Calculated properties

rhombohedral Hf$_4$WC$_5$ in No. 166, substitutional Ti on the Hf site (site 1 of 2), substitution level 1/12 by GGA-PBEsol => a-axis length 3.203 Å, length of lattice vector c 39.25 Å, average distance from the dopant site to its 6 nearest neighbors 2.230 Å, relative change in volume per atom -1.072 %
orthorhombic Ba$_3$LaAs$_2$ in No. 71 by r²SCAN => calculated electronic band gap 0.00 eV
4H-tin disulfide, 2D form, 1 monolayer by PBEsol+D3(BJ) => ionization potential (IP) 6.65 eV [measured: SnS2 (P-3m1): ionisation energy = 6.54 eV]
orthorhombic Si$_2$GeC in No. 40 by GGA-PBE => mean C–neighbor distance (4 nearest neighbors) 1.982 Å